DFT results

ordered Sn0.5Ge0.5Si2N4 (space group I-4) | rSCAN | effective mass of electrons: 0.43 m_e
C7H8Cl2O4 (space group C2), under 2 GPa pressure | HSE06+D3 | effective mass of electrons: 4.20 m_e